Computed values

Mn<sub>2</sub>PI (No. 156)
functional: rev-vdW-DF2
remark: not the ground state
DOS near E<sub>F</sub> (about ±0.2 eV): 1.140 states/eV per atom
average Fermi velocity: 1.429 10⁵ m/s
degree of spin polarisation around E<sub>F</sub>: -68.33 %
highest spin magnetic moment among all atomic sites: 4.102 μB

rutile NbO2 (P42/mnm)
functional: GGA-PBE
density ρ: 5.771 g/cc
mean nearest-neighbor separation: 2.029 Å
lattice parameter a: 4.966 Å
c: 2.914 Å
average Nb-site bond length (6 nearest neighbors): 2.062 Å
measured: density 5.9 g/cm³ (rutile type), a = 4.82, c = 2.98 Å (C4 (rutile type))

Ta<sub>3</sub>ZrSi<sub>4</sub> (No. 25), external pressure of 12 GPa
functional: GGA-PBE
DOS near E<sub>F</sub> (about ±0.2 eV): 0.400 states/eV per atom

SnGeSe2 (Pmn21), +3.6% biaxial strain in the (010) plane
functional: r²SCAN+rVV10
calculated VBM–CBM gap: 1.08 eV

RbGeBr3 (Pm-3m), on the lattice of RbSnBr3
functional: PET-OMat-S (machine-learned potential)
compression modulus: 10 GPa

C (No. 227), (001) biaxial strain, ε = +1.5%
functional: r²SCAN+D3(BJ)-ATM
remark: without LO-TO splitting
maximum zone-center phonon frequency (no LO-TO splitting): 1304 cm^-1
measured: unstrained C (diamond, Fd-3m): highest zone-centre phonon 1332 cm⁻¹ (single crystal, T2g, Raman)

NbGaPb<sub>2</sub>O<sub>6</sub> (No. 123), lattice fixed to that of Pb<sub>2</sub>InNbO<sub>6</sub>
functional: HSE06@PBE
calculated VBM–CBM gap: 3.17 eV

In<sub>4</sub>Sb<sub>2</sub>STe<sub>8</sub> (No. 12)
functional: r²SCAN+rVV10
calculated VBM–CBM gap: 0.00 eV

Al<sub>2</sub>In<sub>3</sub>NP<sub>4</sub> (No. 160)
functional: GGA-PBEsol
volume: 21.2 Å³ per atom

PbB<sub>2</sub>CGe (No. 46)
functional: MACE-MPA-0 (machine-learned potential)
min. optical phonon freq. at Γ (imag. as negative): -49.25 cm^-1

SnLiCsN<sub>2</sub> (No. 115), (001) plane strained biaxially by +1%, remaining dimensions unchanged
functional: PBEsol+D3(BJ)
calculated min. direct gap: 0.789 eV

GaIn<sub>2</sub>As<sub>3</sub> (No. 44)
functional: r²SCAN
enthalpy of formation: -0.40 eV per atom

MnSe (No. 26), under uniaxial strain of -3% in the [100] direction
functional: revPBE
highest spin magnetic moment among all atomic sites: 3.830 μB

MnK<sub>3</sub>F<sub>7</sub> (No. 127)
functional: r²SCAN
calculated lowest unoccupied minus highest occupied band energy on the Brillouin-zone sampling grid (can exceed the band gap, 0 if smaller than 0.1 eV): 2.29 eV

GeSi3 (P3m1), +2.4% biaxial strain in the (0001) plane
functional: GGA-PBE
strain-induced change in total energy: 14.84 meV atom⁻¹
average in-plane normal stress (+ tensile, − compressive): 4.524 GPa

CuAl (No. 166), (10-10) plane strained biaxially by +1%, remaining dimensions unchanged
functional: GGA-PBE
mean nearest-neighbor separation: 2.582 Å
shortest bond length from Al to its first coordination sphere: 2.582 Å
first-shell Al bond distance (max.): 2.864 Å